| formula | system | functional | remark | Ir 4f7/2 BE (vs. EF, one-point calibration to experiment) [eV] | Ir 4f7/2 relative binding energy (substrate line set to zero) [eV] | initial-state Ir 4f7/2 chemical shift referenced to the substrate signal [eV] | Ir 4f7/2 core-level shift from the substrate line (final-state part only) [eV] |
|---|---|---|---|---|---|---|---|
| bare Ir(111) | surface Ir atom (bonded to 9 Ir, and to S of the adsorbate; 0.3 Å above the adsorbate-free surface's top heavy atom) beside reacted SF6 (split into F3S (on Ir) and 3 × F (on Ir)), coverage 0.98 per nm² | r2SCAN ΔSCF on r2SCAN+rVV10 geometries | its lab check passed, but had no case like this; other products may be lower | 61.12 | 0.31 | 0.06 | 0.25 |